crystal & space group & system & method & remark & result \\
\hline
FeGa3 & P42/mnm & Br substituting for Ga (3-fold site), 1 in 24 & BEEF-vdW & doubtful: the moment doesn't fit the electron count, so bands are partly filled on this k-mesh & total spin magnetic moment of the cell 1.473 Bohr magnetons; highest spin moment of any atom 0.734 Bohr magnetons \\
Rb$_5$NaO$_2$Te & #123 & neutral Te-on-Na antisite ($\mathrm{Te_{Na}}$), 36-atom host supercell & r2SCAN meta-GGA & - & total spin magnetic moment of the cell 1 Bohr magnetons; highest spin moment of any atom 0.262 Bohr magnetons \\
stannite Cu$_2$ZnGeSe$_4$ & #121 & Mn incorporated on the Zn sublattice ($\mathrm{Mn_{Zn}}$), on 1 of 4 sublattice sites & r2SCAN+rVV10 & - & total spin magnetic moment of the cell 5 Bohr magnetons; highest spin moment of any atom 4.355 Bohr magnetons \\
BeCdZn$_2$S$_4$ & #160 & neutral Cu interstitial defect ($\mathrm{Cu_{i}}$), 32-atom host supercell & DFT (PBEsol) & doubtful & total spin magnetic moment of the cell 0.221 Bohr magnetons; highest spin moment of any atom 0.018 Bohr magnetons \\
BaVS$_2$O$_8$ & #148 & neutral vacant O site ($\mathrm{Va_{O}}$) (3-fold site), 36-atom host supercell & DFT (PBEsol) & - & total spin magnetic moment of the cell 9 Bohr magnetons; highest spin moment of any atom 2.329 Bohr magnetons \\
SiO$_2$ & #72 & Be incorporated on the Si sublattice ($\mathrm{Be_{Si}}$) (site 2 of 2), on 1 of 12 sublattice sites & DFT (PBEsol) & - & total spin magnetic moment of the cell 2 Bohr magnetons; highest spin moment of any atom 0.369 Bohr magnetons \\
MgIn$_2$HfO$_6$ & #146 & neutral vacant Mg site ($\mathrm{Va_{Mg}}$), 40-atom host supercell & r2SCAN meta-GGA & - & total spin magnetic moment of the cell 2 Bohr magnetons; highest spin moment of any atom 0.364 Bohr magnetons \\
Cs3AgF4 & Immm & neutral Ag vacancy, 32-atom cell & DFT (PBEsol) & - & total spin magnetic moment of the cell 1 Bohr magnetons; highest spin moment of any atom 0.323 Bohr magnetons \\
B1 CrN & - & Pd incorporated on the Cr sublattice ($\mathrm{Pd_{Cr}}$), on 1 of 16 sublattice sites & r2SCAN meta-GGA & not the ground state; doubtful & total spin magnetic moment of the cell 45.29 Bohr magnetons \\
Mg$_2$In$_3$GaO$_8$ & #166 & neutral vacant Ga site ($\mathrm{Va_{Ga}}$), 56-atom host supercell & r2SCAN meta-GGA & - & total spin magnetic moment of the cell 3 Bohr magnetons; highest spin moment of any atom 0.368 Bohr magnetons \\
WMo$_3$Se$_8$ & #187 & Cl incorporated on the Se sublattice ($\mathrm{Cl_{Se}}$) (site 2 of 4), x_Cl = 12.5% & rev-vdW-DF2 & doubtful: the moment doesn't fit the electron count, so bands are partly filled on this k-mesh & total spin magnetic moment of the cell 0.750 Bohr magnetons; highest spin moment of any atom 0.577 Bohr magnetons \\
Ga2AlN3 & Pm & neutral Ga vacancy (site 1 of 4), 48-atom cell & r2SCAN meta-GGA & - & total spin magnetic moment of the cell 3 Bohr magnetons; highest spin moment of any atom 0.583 Bohr magnetons \\
Ba$_2$Sc$_2$O$_5$ & #55 & P incorporated on the O sublattice ($\mathrm{P_{O}}$) (site 2 of 3), on 1 of 20 sublattice sites & r2SCAN+D3(BJ)-ATM & - & total spin magnetic moment of the cell 1 Bohr magnetons; highest spin moment of any atom 0.502 Bohr magnetons \\
TlCr5S8 & C2/m & neutral S vacancy (site 2 of 4), 28-atom cell & DFT (PBEsol) & not the ground state; doubtful: it relaxed to a cell whose proportions differ from the given one's by over 8% & total spin magnetic moment of the cell 28.5 Bohr magnetons; highest spin moment of any atom 2.796 Bohr magnetons \\
rock-salt GaN & - & Ag incorporated on the Ga sublattice ($\mathrm{Ag_{Ga}}$), on 1 of 16 sublattice sites & GAM & doubtful: the moment doesn't fit the electron count, so bands are partly filled on this k-mesh & total spin magnetic moment of the cell 1.553 Bohr magnetons; highest spin moment of any atom 0.252 Bohr magnetons \\
Ba$_3$NiO$_4$ & #167 & Cr incorporated on the Ni sublattice ($\mathrm{Cr_{Ni}}$), on 1 of 4 sublattice sites & r2SCAN meta-GGA & doubtful: two programs disagree under PBEsol & total spin magnetic moment of the cell 8 Bohr magnetons; highest spin moment of any atom 1.670 Bohr magnetons \\